DFT results

Ag1 Ba1 Pd1 Sr1 (space group Amm2, orthorhombic) by PET-OMat-S (machine-learned potential) => formation energy -0.4 eV per atom
Br1 Cl2 Tl1 (space group Cm, monoclinic) by PET-OMat-S+D3(BJ) (machine-learned potential) => formation energy -0.9 eV per atom
Ga1 P1 Se1 Si1 (space group P3m1, trigonal) by r²SCAN+D3(BJ) => formation energy -0.4 eV per atom
Be3 Cd2 Se7 Zn2 (space group R3m, rhombohedral) by r²SCAN+D4 (remark: doubtful: it includes the strain energy of another functional's geometry) => formation energy -0.8 eV per atom
RbZnSb (space group P-6m2) by HSE06 => formation energy -0.5 eV per atom
Ir1 Ti3 (space group Immm, orthorhombic) by vdW-DF2 => formation energy -0.6 eV per atom
S3 Se1 Sn4 (space group I4/mmm, tetragonal) by PBEsol => formation energy -0.4 eV per atom
Be5 Ti1 (space group P6/mmm, hexagonal) by RPA@r²SCAN => formation energy -0.2 eV per atom
Sn6STe5 (space group C2/m) by HSE06 (remark: doubtful: it includes the strain energy of another functional's geometry) => formation energy -0.3 eV per atom
Ti2Zn (space group P-62m) by LDA => formation energy 0.0 eV per atom
Ag1 Au1 Bi2 O4 (space group C2/m, monoclinic) by PBEsol => formation energy -0.7 eV per atom
Cd1 O2 Sr1 (space group P3₁21, trigonal) by r²SCAN+rVV10 => formation energy -2.0 eV per atom
Co1 Cu1 Ni1 Sn2 (space group P3m1, trigonal) by HSE06 => formation energy 0.0 eV per atom
La2ScSbTe6 (space group Cm) by LDA => formation energy -1.0 eV per atom
Al1 As3 Ga3 Sb1 (space group R3m, rhombohedral) by HSE06 => formation energy -0.4 eV per atom
Ti1 Y4 Zn6 Zr1 (space group C2/m, monoclinic) by SevenNet-l3i5 (machine-learned potential) => formation energy -0.3 eV per atom
In2 Se1 Sn1 (space group I4̄2d, tetragonal) by r²SCAN => formation energy -0.3 eV per atom
Ag2 Si1 Te3 (space group C2/c, monoclinic) by PBEsol => formation energy 0.1 eV per atom
Al1 Ba2 O5 Tl1 (space group Imma, orthorhombic) by PBEsol => formation energy -2.3 eV per atom
As2 Cd1 Hf1 (space group R3̄m, rhombohedral) by LDA (remark: doubtful: it includes the strain energy of another functional's geometry) => formation energy -0.4 eV per atom
C5 Cr1 Si2 W2 (space group P3m1, trigonal) by rSCAN (remark: doubtful: it includes the strain energy of another functional's geometry) => formation energy 0.3 eV per atom
Cl2 Hg2 P1 (space group C2/m, monoclinic) by MACE-MPA-0 (machine-learned potential) => formation energy -0.5 eV per atom
Au2CdGeSe2Te2 (space group C2) by vdW-DF3-opt2 (remark: doubtful: it includes the strain energy of another functional's geometry) => formation energy -0.1 eV per atom
Hg1 Se1 Te1 Zn1 (space group Cm, monoclinic) by WC (remark: doubtful: it includes the strain energy of another functional's geometry) => formation energy -0.2 eV per atom